{"compound": "clinopyroxene CaZnGe2O6 (001) surface", "system": "10.5 Å thick layer", "method": "HISS", "electron affinity (EA) [eV]": 2.71}
{"compound": "Sr2Sb (strontium antimonide)", "space_group": "I4/mmm", "system": "(100)-oriented surface, 4.9 Å thick layer", "method": "WC", "electron affinity (EA) [eV]": 0.43}
{"compound": "BaMgAsH", "space_group": "P3m1", "system": "(11-20) surface, 4.5 Å film", "method": "PBEsol", "electron affinity (EA) [eV]": 2.27}
{"compound": "MgPb4S2Se3 (11-20) surface", "space_group": "R3m", "system": "8.3 Å thick layer", "method": "TASK", "remark": "doubtful: the cells may differ in a second way, such as a distortion that only some of them made, so their differences needn't come from the stated change", "electron affinity (EA) [eV]": 2.23}
{"compound": "SrSnS2 (strontium tin sulfide)", "space_group": "Pmn21", "system": "(010)-oriented surface, 11.8 Å thick layer", "method": "r2SCAN", "electron affinity (EA) [eV]": 1.89}
{"compound": "orthorhombic Sb2Se3", "space_group": "Pnma", "system": "sheet, 1 layer", "method": "LDA", "electron affinity (EA) [eV]": 4.51, "experimental value": "Sb2Se3 (Pnma): electron affinity 4.15 eV"}
{"compound": "GaAl2Sb3", "space_group": "Cc", "system": "(010) surface, 6.5 Å film", "method": "HISS+SOC", "electron affinity (EA) [eV]": 4.70}
{"compound": "ordered Si0.5Ge0.25Sn0.25 (010) surface", "space_group": "Fmm2", "system": "H-terminated 9.7 Å slab", "method": "EV93", "electron affinity (EA) [eV]": 3.24}
{"compound": "Cs2Ni3S4 (cesium nickel sulfide)", "space_group": "Fmmm", "system": "(110)-oriented surface, 5.0 Å thick layer", "method": "r2SCAN", "remark": "doubtful: the cells may differ in a second way, such as a distortion that only some of them made, so their differences needn't come from the stated change", "electron affinity (EA) [eV]": 2.73}
{"compound": "MgGaNO", "space_group": "Pca21", "system": "(100) surface, 8.4 Å film", "method": "SOGGA", "electron affinity (EA) [eV]": 3.34}
{"compound": "Al2SbBi (110) surface", "space_group": "I-42d", "system": "8.8 Å thick layer", "method": "r2SCAN", "electron affinity (EA) [eV]": 3.93}
{"compound": "In2MnZr2S6 (indium manganese zirconium sulfide)", "space_group": "C2/m", "system": "(010)-oriented surface, 5.4 Å thick layer", "method": "HSE06", "remark": "not the ground state", "electron affinity (EA) [eV]": 4.40}
{"compound": "Li2ZrO3 (lithium zirconium oxide)", "space_group": "Cmmm", "system": "(100)-oriented surface, 6.3 Å thick layer", "method": "LDA", "electron affinity (EA) [eV]": 2.99}
{"compound": "Ca3SnSe4", "space_group": "P4/mmm", "system": "(110) surface, 11.8 Å film", "method": "HSE03", "electron affinity (EA) [eV]": 2.54}
{"compound": "MgHg2SeTe2", "space_group": "Cm", "system": "(010) surface, 4.5 Å film", "method": "PBEsol", "electron affinity (EA) [eV]": 3.70}
{"compound": "Ga3TeSeS", "system": "Al_Ga defect (next to 1 Ga, 1 S and 2 Te) in a sheet, doped with 8.33% aluminum", "method": "HISS", "remark": "doubtful: the k-mesh, or the interpolation on it, may be too coarse", "electron affinity (EA) [eV]": 3.39}
{"compound": "Cu2ZnGeS2Se2 (110) surface", "space_group": "Pmn21", "system": "10.0 Å thick layer", "method": "LDA", "electron affinity (EA) [eV]": 4.24}
{"compound": "Rb2CdO2 (rubidium cadmium oxide)", "space_group": "Pbcn", "system": "(001)-oriented surface, 9.4 Å thick layer", "method": "HSE06", "electron affinity (EA) [eV]": 1.57}
{"compound": "ordered In0.5Al0.5P0.25Sb0.75 (010) surface", "space_group": "Cm", "system": "8.7 Å thick layer", "method": "HSEsol", "electron affinity (EA) [eV]": 3.86}
{"compound": "In8TeS2Se5", "system": "neutral Se-on-S antisite (site 2 of 2) in a sheet, 32-atom cell", "method": "r2SCAN+D3(BJ)-ATM", "remark": "doubtful", "electron affinity (EA) [eV]": 4.15}
{"compound": "W2S3Se", "space_group": "P21/m", "system": "sheet, 1 layer", "method": "LDA", "remark": "doubtful", "electron affinity (EA) [eV]": 4.21}
{"compound": "GaAlP2", "space_group": "P2/m", "system": "(001) surface, 6.5 Å film", "method": "LDA", "electron affinity (EA) [eV]": 3.44}
{"compound": "ilmenite SnTiO3", "system": "ultrathin sheet, 2-layer-thick film", "method": "optPBE-vdW", "electron affinity (EA) [eV]": 3.31}
{"compound": "BaV2F6 (barium vanadium fluoride)", "space_group": "P-31m", "system": "(11-20)-oriented surface, 8.3 Å thick layer", "method": "PBEsol", "remark": "not the ground state", "electron affinity (EA) [eV]": 2.47}